Calculated properties

Compound  Space group  System  Theory  Result
WTiSeS3  -  freestanding sheet  DFT-r2SCAN  mean nearest-neighbour (NN) spacing 2.427 Å; vertical height h between the lowest and highest atoms 3.237 Å; lattice parameter a 3.265 Å; lattice constant b 5.748 Å; average nearest-neighbor distance at the 6-coordinate Ti site 2.479 Å
MgPd5Ga2  I4/mmm  on the lattice of MgPd5Cd2  DFT-r2SCAN  mean nearest-neighbour (NN) spacing 2.683 Å; average nearest-neighbor distance at the 12-coordinate Ga site 2.763 Å
orthorhombic copper(I) dicyanamide  Cmcm  uniaxially strained by +2% along [001], zero transverse strain  HSE06+D3  mean nearest-neighbour (NN) spacing 1.291 Å; shortest Cu–neighbor distance in the first coordination shell 1.812 Å; first-shell Cu bond distance (max.) 1.812 Å
NbSnSe4  -  freestanding sheet, under an in-plane biaxial strain of +3%  DFT-r2SCAN  mean nearest-neighbour (NN) spacing 2.644 Å; vertical height h between the lowest and highest atoms 3.000 Å; shortest Sn–neighbor distance in the first coordination shell 2.761 Å; first-shell Sn bond distance (max.) 2.820 Å
cubic Sr2ZrTaO6  Fm-3m  in the Ba2ZrTaO6 lattice  DFT-r2SCAN  mean nearest-neighbour (NN) spacing 2.217 Å; average nearest-neighbor distance at the 12-coordinate Sr site 2.934 Å
rhombohedral Hf4Mo3  R-3m  in the Nb4Mo3 lattice  DFT-r2SCAN  mean nearest-neighbour (NN) spacing 2.756 Å; average nearest-neighbor distance at the 8-coordinate Hf site 2.799 Å
GeBi2Te4  R-3m  +2% biaxial strain in the (10-10) plane, other dimensions held  r2SCAN+rVV10  mean nearest-neighbour (NN) spacing 3.032 Å; shortest Ge–neighbor distance in the first coordination shell 3.007 Å; first-shell Ge bond distance (max.) 3.027 Å
tetragonal WCu8  I4/mmm  in the WIr8 lattice  DFT-PBEsol  mean nearest-neighbour (NN) spacing 2.677 Å; average nearest-neighbor distance at the 12-coordinate Cu site 2.721 Å
rhombohedral BaBi2HfO6  R3  applied [0001]–[1-100] shear of +2.25%  DFT-HSE06  mean nearest-neighbour (NN) spacing 2.173 Å; shortest Bi–neighbor distance in the first coordination shell 2.179 Å; first-shell Bi bond distance (max.) 2.714 Å
orthorhombic La2Pt3Hg3  Amm2  (001) in-plane biaxial strain of -2.4%, no out-of-plane cell relaxation  DFT-r2SCAN  mean nearest-neighbour (NN) spacing 2.858 Å; shortest Pt–neighbor distance in the first coordination shell 2.783 Å; first-shell Pt bond distance (max.) 3.109 Å
Mg2Ta3O8  C2/m  on the lattice of Mg2V3O8  DFT-r2SCAN  mean nearest-neighbour (NN) spacing 1.963 Å; average nearest-neighbor distance at the 6-coordinate Ta site 2.014 Å
Ta6ZrRu  I4/mmm  on the lattice of Ta6VRu  DFT-r2SCAN  mean nearest-neighbour (NN) spacing 2.787 Å; average nearest-neighbor distance at the 8-coordinate Zr site 2.785 Å